Computed values

At the r2SCAN meta-GGA level, Cr on Al's site at the antiphase boundary on (110) in IrAl (Pm-3m) (with a shift of 1/2[1-11], after sliding sideways from the ideal structure) shows a Q_Bader(Cr), site nearest the fault plane of 1.02 e, a distance between chromium and its closest atom, for Cr on the site nearest the fault plane of 2.539 Å, a chromium Bader net charge away from the fault (bulk-like site) of 1.03 e, a shortest interatomic distance to Cr at a site far from the fault of 2.613 Å and a relaxation volume far from the fault of 1.1 Å³. At the r2SCAN meta-GGA level, substitutional chromium on the hafnium site (CrHf) in HfN (Fm-3m, no. 225) shows a partial charge on chromium from Bader analysis of 1.31 e, a local magnetic moment on Cr of 3.14 Bohr magnetons, an Ω_rel of -2.1 Å³ and a closest Cr-N contact of 2.19 Å.